Calculated properties

Calculations on the (011) surface of NiMnAl2O6 in P-1 with r2SCAN+U yield a surface energy σ of 1.65 J m-2. Calculations on a MoReSi3(1 0 3) slab in I4mm, No. 107 with r2SCAN meta-GGA yield a surface energy σ of 1.94 J m-2.